{"formula": "a-SiO2 slab with 4.1 surface OH per nm²", "case": "reaction O-H* + Ru(acac)3 → O-Ru(acac)2* + Hacac (Ru(acac)3 = tris(acetylacetonato)ruthenium) at a full inhibitor layer of acetic acid (bound by AcOH + OH* → C2H3O2* + H2O; 3.4 per nm²), surface cell area 1.45 nm²", "xc": "r2SCAN+rVV10", "remark": "an unconfirmed saddle; one patch of a glass that a learned potential made; the slab has a lower form", "atoms-in-molecules (AIM) charge of the reacting H atom at the transition state [e]": 0.68, "atoms-in-molecules (AIM) charge of the reacting Ru atom at the transition state [e]": 1.66}